Q: What does PET-MAD-S 1.6+D3(BJ) (machine-learned potential) give for Al3AsSb2 (Imm2, orthorhombic)?
A: The lowest ω_opt(Γ) (< 0 if imaginary) is 66.68 cm^-1.